DFT results

When the (001) surface of PtPd3Ag2 (space group P21/m) (8.4 Å film) is calculated with EV93, the electronic DOS in a window of about ±0.2 eV centered on the Fermi energy is 1.109 states/eV per atom.

When Pd1 Sb2 Ti5 (space group I4/mcm) is calculated with SG4 (remark: doubtful: it includes the strain energy of another functional's geometry), the formation energy from the elements is -0.56 eV per atom.

When a (101)-oriented surface of Mg2 Pd1 (space group I4/mcm) (4.2 Å thick film) is calculated with r²SCAN+SOC (remark: doubtful: it includes the strain energy of another functional's geometry), the surface energy per unit area is 1.03 J/m2.

We ran rev-vdW-DF2 on a (100)-oriented film of Pt1 Si1 (thickness ~8 Å, Ge replacing the outermost Si atoms) and found that its electronic DOS in a window of about ±0.2 eV centered on the Fermi energy is 0.443 states/eV per atom.

When a neutral Tl vacancy (site 2 of 2) in Br3 Rb1 Tl1 (space group R3̄) (40-atom simulation cell, with respect to the elemental phases) is calculated with rSCAN (remark: doubtful: it includes the strain energy of another functional's geometry), the E_f is 2.16 eV.

We ran r²SCAN+rVV10 on neutral antisite In on the Sr sublattice in In1 La1 Sr1 (space group P6₃/mmc) (36-atom simulation cell, with respect to the elemental phases) and found that its E_f is -0.21 eV.

When neutral antisite Se on the S sublattice in Cd1 Mg3 S2 Se2 (space group Cmm2) (32-atom supercell) is calculated with DFT-HSE06, the computed largest energy gap near the Fermi level is 3.192 eV and the computed E_gap (HOMO-LUMO) is 3.192 eV.

When a (110)-oriented surface of In1 Pd2 Zr1 (space group P4/mmm) (9.6 Å thick film) is calculated with DFT (LDA), the work function is 4.33 eV.

We ran AM05 on Ge4 Ta2 Ti3 Zr1 (space group Amm2) (remark: doubtful: it includes the strain energy of another functional's geometry) and found that its formation energy from the elements is -0.68 eV per atom.

We ran DFT-PBEsol on a neutral O interstitial in Ba2TiNbO6 (space group P4/mmm) (30-atom cell, from the pure elements) (remark: doubtful: two programs disagree under PBEsol) and found that its E_f is -0.45 eV.

We ran HISS on a neutral Ti self-interstitial in N1 Ti6 (space group P3̄1m) (28-atom supercell) and found that its electronic DOS in a window of about ±0.4 eV centered on the Fermi energy is 0.471 states/eV per atom.

We ran DFT-HSE06 on an In substitutional on Ti in Ag1 Mn1 S4 Ti1 (space group Imma) (1-in-4 replacement) and found that its electronic DOS in a window of about ±0.4 eV centered on the Fermi energy is 0.182 states/eV per atom, its spin polarisation near the Fermi level is -30.46 %, its total spin magnetic moment of the cell is 0.939 μ_B and its highest spin moment of any atom is 3.973 μ_B.